Computed values

The reaction O-Nb(OEt)4* + H2O → O-Nb(OH)(OEt)3* + EtOH (co-reactant's ligand exchange; following O-H* + Nb(OEt)5 → O-Nb(OEt)4* + EtOH; the grafted Nb is bonded to one O and one OH of the surface) on α-cristobalite SiO2(101) surface with 4.9 single silanol groups/nm² (computational cell spanning 1.63 nm^2) was studied in HSE06-D3(BJ)//r2SCAN+rVV10 (remark: r2SCAN+rVV10 missed its lab check on barriers), where its transition-state energy above the adsorbed reactants equals 0.26 eV, its ΔE‡ relative to separated reactants equals -0.54 eV and its back-reaction barrier from the surface-bound products equals 0.23 eV.